1. HfMoN2 in Pmma: PET-OMAD-S (machine-learned potential) formation energy per atom -1.18 eV/atom
2. KBrCl2 in P63/mmc: r²SCAN+D3(BJ) calculated band gap 2.66 eV
3. Mn2InB2 in Cmmm: LAK D(E) averaged from about 0.4 eV below to about 0.4 eV above E_F 0.444 states/eV per atom
4. BaMgCd in P-6m2: PBEsol elastic tensor component C13 16.26 GPa, elastic tensor component C33 16.94 GPa, elastic tensor component C44 11.54 GPa, Drude plasma energy ħω_p averaged over directions 3.819 eV, intraband plasma energy for polarisation parallel to the basal plane 4.168 eV, c-axis unscreened plasma energy 3.000 eV